the reaction Mo((CH3)3CN)2(N(CH3)2)2* → Mo((CH3)3CN)2(N(CH3)2)* + N(CH3)2* on Mo(110) precovered with 3.4 C2H5 per nm² (1.75 nm² of surface per periodic cell) was studied in harmonic transition-state theory on optB88-vdW//rev-vdW-DF2 (remark: the same calculation in rev-vdW-DF2 missed its lab check on clean surfaces' barriers; the barrier may be too high, as the path starts above the reactants' lowest state; may be too fast, as any rise to the separated fragments isn't counted), where its log10 of the reaction probability per collision from the gas (300 °C, if the layer doesn't block it) equals 0.0.
adsorbed W(CH₃)₂ on Si-terminated tetragonal WSi₂(112) was studied in rev-vdW-DF2 (remark: some starts fell apart, so it may be short-lived), where its net Bader charge on the adsorbate equals -1.30 e, its work function change on adsorption (one adsorbate per 1.24 nm²) equals -0.67 eV and its highest harmonic wavenumber of the adsorbate equals 3039 cm-1.
Within ωB97M-V//r2SCAN+rVV10, 1,3-dimethylimidazol-2-ylidene adsorbed on hydroxylated anatase TiO2(001), with 4.7 terminal OH per nm² (intact molecule, surface coverage 0.78 nm^-2) (remark: not checked against measurements; the real surface's reconstruction is left out; at best metastable, as a reacted form is lower in r2SCAN+rVV10) is found to have an adsorption energy (negative if bound) of -1.57 eV.
Within rev-vdW-DF2//r2SCAN+rVV10, Si2Cl6 adsorbed on clean Cu(111) (cell footprint 0.88 nm²) (remark: this method missed its lab check on desorption; a lower, reacted state exists) is found to have a molecular adsorption energy (negative if bound) of -0.49 eV.
the aqueous cleavage of the Ti-N bond of Ti(OH)3-NHTi(OH)3 (a cluster model of the oxidised surface of a nitride of Ti) by H2SO4 (3 further explicit waters, etchant at 1 mol/L, its parts already together, a path on which the metal first binds the new group) was studied in PBE0-D3(BJ)/SMD//B3LYP-D4 (remark: this method missed its lab check; rough, as its top isn't a saddle; the metal has fewer neighbors than in many solids, so may react far more easily than its film; the metal may hold too few waters; ωB97M-V's barriers on metals are below measured ones; forms with a further bridge, which can be much lower, were left out), where its Gibbs energy barrier at 25 °C (largest rise from the reactants or any minimum reached first) equals 37.8 kJ/mol and its log10 of the Eyring rate per bond in s⁻¹ (25 °C, 1 mol/L of preassociated etchant) equals 6.2.
Within BEEF-vdW on rev-vdW-DF2 geometries, an ordered monolayer of the carboxylic acid C12H24O3 (R-COOH → RCOO* + H*, R = 11-hydroxyundecyl, H* on a surface anion) on bare α-Al₂O₃(0001) slab (5.11 molecules/nm², 1 per cell) (remark: this kind of calculation missed its lab check; such changes were mostly too negative) is found to have a change in work function on coating (the step in the vacuum level, with no band bending) of -1.06 eV.
Within ωB97M-V/SMD//B3LYP-D4 with no outer waters, the aqueous conversion of [RuF3(OH)3]²⁻ (octahedral, triplet) to [RuF3(OH)3]²⁻ (octahedral, singlet) (remark: not checked against measurements) is found to have a standard Gibbs energy change at 25 °C of 61.7 kJ/mol.
Within r2SCAN+rVV10, hexafluorobutadiene adsorbed on bare Pt(111) (intact molecule, surface coverage 0.94 nm^-2) (remark: this method missed its lab check) is found to have an adsorption energy (negative if bound) of -3.53 eV.